First-principles data

Crystal, Space group, Case, Method, Remark, Result
monoclinic Hg2 Mg3 S1 Se5 Zn1, No. 8, -, DFT (PBEsol), -, enthalpy of formation -0.78 eV per atom
tetragonal Ga2 Pt9 Ta1, No. 123, "Si_Ga center, sublattice concentration 1/8", SG4, doubtful: it includes the strain energy of another functional's geometry, substitutional energy 0.29 eV
tetragonal Mg1 Sb1 Zr1, No. 139, -, r2SCAN+SOC, -, DOS near EF (about ±0.2 eV) 0.473 states/eV per atom
orthorhombic As1 Bi1 Ca2 Cd1, No. 36, -, MACE-MPA-0 (machine-learned potential), -, enthalpy of formation -0.79 eV per atom
ZrTe, P-6m2, "Mn substituting for Zr, 1 in 18", rMS-RPBEl, -, DOS near EF (about ±0.4 eV) 0.349 states/eV per atom; spin polarisation near the Fermi level 13.52 %; total spin moment ms of the cell 3.895 Bohr magnetons; largest on-site spin moment 4.097 Bohr magnetons
monoclinic Cd1 Cs1 Cu1 S1 Se1, No. 12, -, DFT (PBEsol), -, average electron effective mass 0.30 m_e
monoclinic Ga4 Hg1 Sb4 Te1, No. 8, -, ωB97X, -, calculated electronic band gap 4.41 eV
Nb2Ru2Au, P4/mbm, "neutral Au vacancy, 30-atom cell", r2SCAN meta-GGA, -, DOS near EF (about ±0.4 eV) 0.639 states/eV per atom
orthorhombic ordered Mg0.75Hg0.25S, No. 65, -, B1WC, -, calculated largest eigenvalue gap in the neighborhood of the Fermi level 1.127 eV; calculated occupied-unoccupied gap 1.127 eV
tetragonal As2 Ga7 Sb5, No. 119, "Te_Sb center (site 3 of 3), sublattice concentration 1/10", MS1, doubtful: it includes the strain energy of another functional's geometry, substitutional energy 0.42 eV
LuVO3 perovskite, -, "(100)-oriented surface, 5.5 Å thick", HSEsol, -, calculated electronic band gap 2.34 eV
Sc5Cu4Al, -, "(101) film, about 13 Å thick ({510} on the underlying cubic axes)", HSE06 hybrid DFT, -, calculated electronic band gap 0.00 eV